compound	system	theory	frequency of the lowest Γ-point optical mode (negative values denote imaginary frequencies) [1/cm]
BiSbSeTe2	sheet, +4% biaxial strain in its plane	DFT (PBE)	35.79
Ga1 H1 O2	isolated sheet	PW91	19.53